First-principles data

compound & symmetry & system & functional & remark & result & measured \\
\hline
monoclinic gallium(III) sulfide & - & - & HSE06@PBE & - & computed band gap E$_{g}$ 3.06 eV & band gap 3.2 eV \\
FePt & R$\bar{3}$m, No. 166 & - & PBE & - & unit cell dimension a 2.728 Å; c 13.14 Å; volumetric mass density 14.76 g/cc; mean nearest-neighbour (NN) spacing 2.698 Å; distance from iron to the closest atom in its first coordination shell 2.698 Å; largest Fe–ligand distance in the first coordination shell 2.728 Å & FePt (tetraferroplatinum, P4/mmm): density 15.07 g/cm³ \\
La$_{2}$O$_{2}$Se (lanthanum oxyselenide) & P$\bar{3}$m1, No. 164 & - & HSE03 & - & computed min. direct gap 3.485 eV & - \\
Ruddlesden-Popper strontium orthostannate & I4/mmm, No. 139 & biaxial ε$_{∥}$ = +2.4%, (100) plane & PBE & - & hole effective mass m$_{h}$* harmonically averaged over directions 1.444 m_e; strain energy E$_{s}$ 12.51 meV/atom; mean biaxial stress (tension positive) 5.104 GPa & - \\
NbTaLi$_{2}$O$_{6}$ & C2, No. 5 & under uniaxial strain of +0.5% in the [010] direction & PBE & - & largest Li–ligand distance in the first coordination shell 2.079 Å; mean transverse strain ε$_{trans}$ -0.034 % & - \\
H-LaBO3 & P21/m & - & PBE & - & ε$_{s}$ 19.0 & LaBO3 (Pnma): static permittivity 12.5 (ceramic, microwave frequency, sintered at about 1200 C) \\
Zr$_{3}$La$_{4}$O$_{12}$ & R$\bar{3}$, No. 148 & biaxial ε$_{∥}$ = +0.8%, (10$\bar{1}$0) plane & PET-MAD-S 1.6 (machine-learned potential) & - & strain energy E$_{s}$ 1.209 meV/atom; mean biaxial stress (tension positive) 1.749 GPa & - \\
Tl$_{4}$O$_{3}$ & - & ultrathin sheet, biaxial strain ε$_{∥}$ = +1% & PBEsol & - & mean nearest-neighbour (NN) spacing 2.349 Å; z$_{max}$ − z$_{min}$ of the atomic positions 7.435 Å; distance from oxygen to the closest atom in its first coordination shell 2.220 Å; largest O–ligand distance in the first coordination shell 2.820 Å & - \\
MnCrCd$_{2}$F$_{10}$ & P2$_{1}$/c, No. 14 & - & PBE+U & - & average volume per atom 14.8 A^3/atom & - \\
Ti$_{5}$Hf$_{3}$Si$_{8}$ & Pm, No. 6 & biaxial ε$_{∥}$ = +1.5%, (001) plane & PBE & - & average volume per atom 16.2 A^3/atom & - \\
K2PbSnCl6 (potassium lead tin chloride) & P4/mmm, No. 123 & - & HSE06 & - & computed min. direct gap 1.945 eV & - \\
rock-salt magnesium selenide & - & - & PBE & - & hole effective mass m$_{h}$* harmonically averaged over directions 0.349 m_e & - \\
Cd5Se2Te3 & C2/m & - & PBE & - & average volume per atom 26.8 A^3/atom & - \\
MoNi & P4/mmm, No. 123 & - & PBEsol & - & average volume per atom 12.7 A^3/atom & - \\
Ti$_{2}$ZrHfBa$_{4}$O$_{12}$ & Amm2, No. 38 & biaxial ε$_{∥}$ = -1%, (100) plane & PET-OMat-S (machine-learned potential) & - & strain energy E$_{s}$ 2.292 meV/atom; mean biaxial stress (tension positive) -2.671 GPa & - \\
PbSiCSn & P3m1 & - & PBE & doubtful & DOS near E$_{F}$ (about ±0.2 eV) 0.310 states/eV per atom & - \\
Mg$_{2}$SiGeN$_{4}$ & Pc, No. 7 & +1.5% biaxial (010) strain at constant perpendicular cell length & PBEsol & - & computed band gap E$_{g}$ 3.18 eV & - \\
TiZrSr$_{2}$O$_{6}$ & Fm$\bar{3}$m, No. 225 & biaxial ε$_{∥}$ = +2%, (111) plane & rigid-ion Morse (force field) & - & average volume per atom 13.5 A^3/atom & - \\
Al$_{2}$GaN$_{3}$ & Pm, No. 6 & under uniaxial strain of +0.5% in the [010] direction & PBE & - & hole effective mass m$_{h}$* harmonically averaged over directions 0.611 m_e; strain energy E$_{s}$ 0.237 meV/atom; tension-positive uniaxial stress 1.462 GPa & - \\
Zn$_{2}$MgO$_{3}$ & P3m1, No. 156 & 33% unlike-species pairs, P3m1 ordering & MACE-MPA-0 (machine-learned potential) & - & average volume per atom 12.3 A^3/atom & - \\
CaBaF$_{2}$Cl$_{2}$ & R3m, No. 160 & - & PBEsol & - & volumetric mass density 3.377 g/cc; mean nearest-neighbour (NN) spacing 2.574 Å; unit cell dimension a 4.159 Å; c 28.19 Å; d$_{avg}$ (Cl site to first-shell neighbours) 3.155 Å & - \\
ZrOSe & P$\bar{4}$m2, No. 115 & fixed ZrOS cell & PBE & doubtful: it relaxed to a cell whose proportions differ from the given one's by over 8% & hole effective mass m$_{h}$* harmonically averaged over directions 0.510 m_e & - \\
3C-silicon carbide & F$\bar{4}$3m, No. 216 & - & r2SCAN & doubtful: it includes the strain energy of another functional's geometry & energy relative to the P63mc (form 1) phase 0.01 meV/atom & - \\
Th2N2BrCl & P21/m & +3% biaxial strain in the (001) plane, other dimensions held & r2SCAN & - & computed band gap E$_{g}$ 3.14 eV & - \\
Ge$_{3}$Si & P$\bar{6}$m2, No. 187 & under uniaxial strain of +1.5% in the [0001] direction & r2SCAN & - & lowest zone-center optical phonon frequency (negative if imaginary) 52.00 cm^-1 & - \\
SnCrTe$_{3}$ & - & ultrathin sheet & HSE03 & - & computed band gap E$_{g}$ 0.71 eV & - \\
Ni$_{6}$PtFe & Fm$\bar{3}$m, No. 225 & biaxial ε$_{∥}$ = -2%, (111) plane & PBE & - & total magnetic moment per atom 0.86 μB/atom & - \\
Cu2HgSnSe4 & I-4 & - & PBEsol+D3(BJ) & - & lowest zone-center optical phonon frequency (negative if imaginary) 29.49 cm^-1 & - \\
Sn$_{3}$Si$_{5}$ & P$\bar{4}$3m, No. 215 & under uniaxial strain of +2.4% in the [111] direction & GW (G0W0 from PBEsol) & - & computed min. direct gap 0.735 eV & - \\
high-temperature clinoenstatite (magnesium metasilicate) & - & - & WC & doubtful: it includes the strain energy of another functional's geometry & ΔE$_{f}$ -2.85 eV/atom & MgSiO3 (enstatite, Pbca): formation enthalpy -1548.9 kJ/mol (298 K) \\
rock-salt YP & Fm-3m & - & PBE & - & DOS near E$_{F}$ (about ±0.2 eV) 0.106 states/eV per atom; direction-averaged ω$_{p}$ 2.232 eV; (ρλ)_avg over directions 66.23 10⁻¹⁶ Ω m² & - \\
GeTiO$_{4}$ & Cmmm, No. 65 & - & MACE-MPA-0+D3(BJ) (machine-learned potential) & - & ΔE$_{f}$ -2.54 eV/atom & - \\